Computed values

Q: What does r2SCAN give for monoclinic BaCaLaNbO6 in Cm?
A: The average distance between Ba and its 5 nearest neighbours is 2.730 Å and the average distance between Ca and its 5 nearest neighbours is 2.414 Å.